* reaction RhCp(CO)2* → Rh(cyclo[CCHCHCHCH])(CO)2* + H* on Rh(111) precovered with 5.1 O per nm², A = 1.57 nm²: r2SCAN+rVV10//rev-vdW-DF2 (remark: the same calculation in rev-vdW-DF2 missed its lab check on clean surfaces' barriers; the slab's lower magnetic state isn't used) activation barrier from the adsorbed reactant 1.18 eV, energy of the transition state relative to the gas-phase reactant -2.03 eV, energy of the transition state less that on the clean surface, both relative to the gas 1.17 eV
* gaseous TeO2Br⁻, singlet, anion of: bromodioxotellurium: ωB97X-D3(BJ) Te-O distance (center to ligand) 1.796 Å, Te-Br distance 2.658 Å, smallest Br-Te-O angle 101 degrees, largest Br-Te-O angle 102 degrees, O-Te-O angle 108 degrees
* Si₀.₅Ge₀.₅(001)-2×1 with Cl surface coverage, in-plane lattice constant fixed to that of Si (ε = −2.0%), reaction SiCl2(g) + Cl* → SiCl3* (insertion in a surface bond) at a surface Si atom, surface supercell of 2.36 nm²: RPBE//r2SCAN+rVV10 (remark: not checked against measurements; one random arrangement of the alloy) adsorption energy before reaction (negative if bound) 0.15 eV, reaction energy (from the separated reactants to the product) -0.26 eV
* scission of surface-bound CH₃C(O)₂CC(CH₂)O into surface-bound CH₃C(O)O and CH₂C(C)O on Mo(111): RPBE//rev-vdW-DF2 (remark: not checked against measurements) reaction energy (each species adsorbed separately) -0.98 eV
* gas-phase dissociative ionization e⁻ + ZnEt(NCO) → ZnEt + NCO⁺ + 2 e⁻: r2SCAN-D4//ωB97X-D3(BJ) (remark: not checked against measurements) thermochemical threshold energy at 0 K 16.13 eV
* B31 NiSi, vacancy on the Ni sublattice neighboring a Co atom occupying a Ni lattice site (VNi–CoNi), minimum-energy geometry along the jump path: RPBE (remark: a rival form or path lies close; not checked against measurements) lowest principal value of the elastic dipole (positive if it expands the crystal) -8.2 eV, middle principal value of the elastic dipole (positive if it expands the crystal) -5.9 eV, highest principal value of the elastic dipole (positive if it expands the crystal) -4.0 eV
* amorphous InGaO_x (In/Ga = 1/5), Ga atom (with a share of the trapped electrons; neighbours O at 1.86, 1.88 and 1.89 Å; nearest metal Ga at 2.56 Å; 1.65 Å from the defect) at an O vacancy (charge 0; the missing O was bonded to 4 Ga; nearest metals Ga at 1.3 Å, Ga at 1.6 Å, Ga at 2.3 Å, Ga at 2.3 Å and Ga at 3.4 Å): HSE06 ΔSCF on r2SCAN geometries (remark: not checked against measurements; a learned potential made the glass) core-level Ga 2p binding-energy shift (relative to its element's mean in the defect-free film) -0.52 eV
* CuAl (space group C2/m), Cu on Al's site paired with one Al vacancy, cell with β = 125°: RPBE (remark: the same calculation in r2SCAN missed its lab check on diffusion in compounds; its lowest form is Cu vacancy plus 2 × Cu on Al's site; a lower path may exist) migration barrier (along a) 1.33 eV, activation energy of diffusion, formation plus migration (along a, stoichiometric crystal at 300 °C) 2.44 eV, migration barrier counted from the lowest metastable state on its path (along a) 1.18 eV, migration barrier (along b) 1.05 eV, activation energy of diffusion, formation plus migration (along b, stoichiometric crystal at 300 °C) 2.15 eV, saddle-point energy relative to the unreconstructed defect (along b) 0.90 eV
* dissociation of an isolated TiCl₃(NH₂) molecule into TiCl₂(NH₂) and Cl⁻ upon capture of a free electron: CCSD(T)//ωB97X-D3(BJ) (remark: not checked against measurements; some of this molecule's thresholds have a large triples correction) thermochemical threshold energy at 0 K 0.59 eV
* AlN(0001), with NH2 on three in four of the top Al atoms and NH3 on the rest, band of the Al-N stretch of NH3 bonded to Al (mixed with the motion of the slab's own bonds; wag of NH2 bonded to Al; 4 modes per cell), 1.0 nm² cell: r2SCAN+rVV10 (remark: the slab has an unscreened polarization field) mean length of the stretching bonds 1.931 Å, Cartesian force constant between the bond's two atoms (along the bond) 8.5 eV/Å², share of the named motion in the band 37 %
* coincidence interface of Si-terminated NiSi2(111) with Ti-terminated TiN(111), domain-matched at 7:12 surface unit cells, 10.9° twist, TiN carrying strains of -2.8% and -2.8%: DFT (PBEsol) (remark: not checked against measurements; an idealized interface) work of cleaving inside the NiSi2, leaving its interfacial layer attached 2.31 J/m²
* clean W(110) surface, reaction [C2H5O]* + Hf(NMe2)4 → NMe2* + [C2H5O]Hf(NMe2)3 (Hf(NMe2)4 = tetrakis(dimethylamido)hafnium) at a full inhibitor layer of ethanol (bound by EtOH → C2H5O* + ½ H2; 6.7 per nm²), less one molecule per cell,, 1.48 nm² supercell, gas pressure 10 Pa: transition-state theory on rev-vdW-DF2//r2SCAN+rVV10 (remark: not checked against measurements; from a constrained structure, not a true saddle; its electronic state is in doubt; the final products' energy is unknown; the reference layer relaxed to a lower form; with estimated vibrations) log10 of the net rate per site in s⁻¹, ignoring competing reactions (150 °C) -43.4, log10 of the net rate per site in s⁻¹, ignoring competing reactions (250 °C) -36.4, log10 of the net rate per site in s⁻¹, ignoring competing reactions (350 °C) -31.7
* noncentrosymmetric orthorhombic Pca2₁ polymorph of HfO₂, (111) thin film under +3% epitaxial strain, equal biaxial, single-domain, Cartesian 1 along the longest lattice vector, 3 along +P with fluorite as the zero of polarization: r2SCAN+rVV10 (remark: not checked against measurements) piezoelectric constant e33 -1.79 C/m², piezoelectric constant e31 -3.56 C/m², piezoelectric constant e32 -2.05 C/m², piezoelectric constant e15 -0.62 C/m², piezoelectric constant e24 0.63 C/m²
* amorphous InZnO_x (In/Zn = 1/1), O atom (bonded to 3 In and 1 Zn; 2.68 Å from the defect) at interstitial H (charge -1; as a hydroxyl; nearest metals In at 2.6 Å, In at 2.6 Å, Zn at 2.7 Å, In at 2.7 Å and Zn at 2.7 Å): LAK on r2SCAN geometries (remark: such values missed their lab check; a learned potential made the glass; the structure isn't a minimum in HSE06; it may ionize in a larger cell; metals trap two of the electrons, and in HSE06 such forms are almost never as stable as charge +1; includes a lasting rearrangement of the glass) quadrupole coupling C_Q of ¹⁷O -2.32 MHz
* an SnS-type monolayer of GeS, at -4% biaxial strain, relaxed from a polar start: DFT (PBEsol) (remark: not checked against measurements) calculated band gap 0.55 eV
* amorphous Al₂O₃ surface bearing 7.2 OH groups per nm², reaction O-H* + PCl3 → O-PCl2* + HCl, 1.11 nm² supercell, gas pressure 10 Pa: transition-state theory on r2SCAN+rVV10 (remark: not checked against measurements; one patch of a glass that a learned potential made; other bonds change too; the slab has a lower form) Arrhenius activation energy of desorption of the gaseous product (250 °C) 0.42 eV, log10 of the prefactor of desorption of the gaseous product in s⁻¹ (250 °C) 14.9, log10 of the rate constant of desorption of the gaseous product in s⁻¹ (250 °C) 10.8
* chlorine substituting for oxygen in amorphous indium gallium oxide with In:Ga = 2:1, O site, originally CN = 3 with r(O–Ga) = 1.85, 1.87 Å and r(O–In) = 2.30 Å, E_C − E_F = 0, w.r.t. ½Cl₂ and ½O₂: hybrid DFT (HSE06) (remark: a learned potential made the glass; not checked against measurements; one site in one model; may include the glass's own relaxation) formation energy (charge +1) 1.41 eV
* a-InGaZnO (In:Ga:Zn = 1:1:2), O atom (bonded to 2 In, 1 Ga and 1 Zn at 1.99 to 2.25 Å), defect-free, melt-quenched sample 3: r2SCAN with semicore states (remark: such values missed their lab check; a learned potential made the glass; the sign means little, as η is near 1) quadrupole coupling C_Q of ¹⁷O 2.56 MHz
* O₂(ads) on clean Ru(0001), coverage 0.99 per nm², reacted: split into 2 × O (on Ru), 1 O-O bond opened: vdW-DF2 (remark: the same calculation in r2SCAN+rVV10 missed its lab check; other products may be lower) reactive adsorption energy from the gas (negative if exothermic) -5.58 eV
* free-standing (111) slab of polar orthorhombic (Pca21) Hf₀.₅Zr₀.₅O₂ with 8 cation layers, c as the polar axis, Hf and Zr alternating plane by plane, 45 Å² slab cell with 1 × (F replacing O on its negative face plus F⁻ added on its positive face): r2SCAN+rVV10 (remark: not checked against measurements) spacing between cation layers 1 and 2 (counted from the polarization's positive face) 2.954 Å, spacing between cation layers 2 and 3 (counted from the polarization's positive face) 2.943 Å, spacing between cation layers 3 and 4 (counted from the polarization's positive face) 2.946 Å, spacing between cation layers 4 and 5 (counted from the polarization's positive face) 2.947 Å, spacing between cation layers 5 and 6 (counted from the polarization's positive face) 2.947 Å, spacing between cation layers 6 and 7 (counted from the polarization's positive face) 2.952 Å
* bare Si(100)-p(2x2) slab with buckled dimers compared with an amorphous SiO₂ slab terminated by 4.1 OH per nm², initial uptake of PH3 with no inhibitor, precursor gas at 10 Pa: transition-state theory on rev-vdW-DF2//r2SCAN+rVV10 (no better than guessing on published processes) (remark: this method missed its lab check on sticking probabilities; first steps on ideal surfaces, not a film's selectivity; one patch of a glass that a learned potential made; the limits are for a further step that takes 1 s or no time; the slab has a lower form; this approach missed its lab check on selectivity; uptake on bare Si may be too low) lower limit of log10 of the uptake rate on bare Si over that on SiO2 (400 °C) 14.3, lower limit of log10 of the uptake rate on bare Si over that on SiO2 (500 °C) 10.8, lower limit of log10 of the uptake rate on bare Si over that on SiO2 (600 °C) 8.1, upper limit of log10 of the uptake rate on bare Si over that on SiO2 (400 °C) 21.3, upper limit of log10 of the uptake rate on bare Si over that on SiO2 (500 °C) 18.9, upper limit of log10 of the uptake rate on bare Si over that on SiO2 (600 °C) 17.1
* the gas-phase ion-pair formation e⁻ + SnF3Br → SnF2Br⁺ + F⁻ + e⁻: CCSD(T)//ωB97X-D3(BJ) (remark: not checked against measurements) thermochemical threshold energy at 0 K 10.58 eV
* amorphous SiO₂ bearing 4.1 OH groups per square nanometer, N atom (in a molecule with no bond to the surface; bonded to 2 H and C; accepting an H bond from O) of intact adsorbed (3-aminopropyl)triethoxysilane, adsorbed at an areal density of 0.69/nm²: r2SCAN+rVV10 (remark: one small patch, and a learned potential made the glass; the surface is metastable, as it has a lower form) bond length N-H 1.02 Å, bond length N-C 1.47 Å, hydrogen-bond length from H to its acceptor (accepted from O) 1.51 Å, height above the adsorbate-free surface's top heavy atom -0.4 Å
* polar orthorhombic (Pca21) ZrO₂ with La on 6.25% of the cation sites and compensating vacancies on 1.56% of the O sites, film orientation (001), -3% biaxial strain, Zr₃₀La₂O₆₃ simulation cell, one quasi-random structure: DFT (r2SCAN) (remark: not checked against measurements) lattice constant a 5.157 Å, lattice constant b 4.946 Å, lattice constant c 5.255 Å
* gaseous ZrCpH⁻, quartet, anion of: (cyclopentadienyl)hydridozirconium: ωB97M-V//ωB97X-D3(BJ) (remark: the doublet is spin-contaminated, so the true gap may differ much; a ground state's spin is unsure) electronic energy of the doublet relative to the quartet -0.03 eV
* tetragonal (P42/nmc) Hf0.5Zr0.5O2 with Ca on 3.12% of the cation sites and compensating vacancies on 1.56% of the O sites, clamped to the polar phase's (111) plane at -3% biaxial strain, in its own lowest orientation, one quasi-random Zr16Hf15CaO63 cell: r2SCAN+rVV10 (remark: the tetragonal cell is distorted, and is tetragonal only on average) mean Born effective charge of Ca 2.54 e, mean Born effective charge of Hf 5.06 e, mean Born effective charge of Zr 5.19 e, mean Born effective charge of O -2.56 e
* clean Cu(111) surface, reaction Mo(NtBu)2(NMe2)2 → C12H29MoN4* + H* (by C-H scission; Mo(NtBu)2(NMe2)2 = bis(tert-butylimido)bis(dimethylamido)molybdenum), 1.48 nm² supercell, gas pressure 10 Pa: transition-state theory on optB88-vdW//r2SCAN+rVV10 (remark: r2SCAN+rVV10 missed its lab check on sticking probabilities; assumes that the H is carried off; with estimated vibrations) log10 of the net rate per site in s⁻¹, ignoring competing reactions (150 °C) -0.6, log10 of the net rate per site in s⁻¹, ignoring competing reactions (250 °C) -1.4, log10 of the net rate per site in s⁻¹, ignoring competing reactions (350 °C) -2.0, log10 of the net rate per site in s⁻¹, ignoring competing reactions (450 °C) -2.4
* porous OSG (SiCOH) with CH3/Si = 2/3 (Si₂₇C₁₈O₄₅H₅₄ cell), one He atom, lowest-energy interstitial site of one cell, centre 2.78 Å from the nearest pristine host atom, shortest contact with the host He···H 2.80 Å: rev-vdW-DF2 on r2SCAN+rVV10 geometries (remark: not checked against measurements; the glass is a bond-switching model) solution energy (from the free gas, negative if bound) -0.04 eV
* free-electron attachment to gas-phase Si(SiCl₃) producing the atomic silicon anion and neutral SiCl₃: PBE0-D3(BJ)//ωB97X-D3(BJ) (remark: not checked against measurements) thermochemical threshold energy at 0 K 1.36 eV
* bond cleavage in CH₃C(CH)CH* yielding CH₃C(C)CH* + H* on ε-TaN(101̄1) terminated by N atoms: rev-vdW-DF2 (remark: this method missed its lab check; the barrier may be far too high, as the path may not begin at the reactant's lowest pose) activation barrier from the adsorbed reactant 0.94 eV
* the gas-phase dissociative electron attachment e⁻ + Cr(PF3) → Cr⁻ + PF3: PBE0-D3(BJ)//ωB97X-D3(BJ) (remark: not checked against measurements) thermochemical threshold energy at 0 K -0.21 eV
* adsorbate-free Ge(001)-(2×1), reaction PH3(g) → PH2* + H* (dissociative adsorption; PH2 goes to the Ge atom and H to the P atom) at the two atoms of one dimer (bare Ge and bare P), surface supercell of 2.56 nm²: RPBE//r2SCAN+rVV10 (remark: r2SCAN+rVV10 missed its lab check on barriers; the adsorbed state is at another site) activation barrier (from the adsorbed state) 0.98 eV